Calculated properties

gaseous c-C4F8O⁻, doublet, much stretched, anion of: octafluorotetrahydrofuran; ωB97X-D3(BJ); smallest C–F separation: 1.346 angstrom; smallest C–O separation: 1.379 angstrom; shortest C-C distance: 1.463 Å
gaseous CF3NF2⁻, doublet, much stretched, anion of: pentafluoromethylamine; ωB97X-D3(BJ); smallest C–F separation: 1.339 angstrom; interatomic distance d(C-N): 1.421 angstrom; smallest N–F separation: 1.404 angstrom